| Crystal | Space group | Method | E − E(Fmmm ordering) [meV atom⁻¹] |
|---|---|---|---|
| In2 S1 Te1 | #38 | DFT (LDA) | -14.61 |